Simulation summary

Task: estimate the r²SCAN+rVV10 result for the reaction Ga-O-H* + AlMe3 → Ga-O-AlMe2* + CH4 (next cycle's ligand exchange; following O-H* + GaMe3 → O-GaMe2* + CH4 and then O-GaMe2* + H2O → O-GaMe(OH)* + CH4 and then O-GaMe(OH)* + H2O → O-Ga(OH)2* + CH4; the grafted Ga is bonded to one O and one OH of the surface) on α-cristobalite SiO2(101) with a single-silanol surface concentration of 4.9 × 10¹⁴ cm⁻² (in-plane supercell area of 1.63 nm²) (remark: the starting surface has a lower form).
Answer: highest occupied level of the slab (after the step, with any gaseous product gone, relative to vacuum) -6.53 eV, lowest unoccupied level of the slab (after the step, with any gaseous product gone, relative to vacuum) -1.74 eV and change in the cell's outward dipole (after the step, with any gaseous product gone, from the surface before the step) -0.29 e Å